Simulation summary

We ran r2SCAN meta-GGA on Ba<sub>4</sub>SrAu<sub>3</sub> [Cc] and found that its plasma frequency is 1.62 eV, its rms Fermi velocity is 2.69 ×10⁵ m/s, its resistivity times mean free path is 54.3 ×10⁻¹⁶ Ω m², its lowest plasma frequency is 1.39 eV, its highest plasma frequency is 1.92 eV and its resistivity times mean free path along best axis is 39.0 ×10⁻¹⁶ Ω m².